Computed values

According to HSE06@PBE, the (110) face of cubic HfO6SiSr2 (Fm-3m, No. 225) (8.2 Å film) has an ionization energy of 6.35 eV.
According to DFT (PBE), a sheet of AsGe5P5Si (remark: doubtful) has an ionization energy of 5.69 eV.
According to DFT (PBE), the (11-20) surface of MgCd4Se5 (R3m) (4.4 Å film) has an ionization energy of 5.87 eV.
At the DFT (PBE) level, the (11-20) face of rhombohedral caesium germanium bromide (R3m, No. 160) (4.0 Å film) shows an ionization energy of 5.74 eV.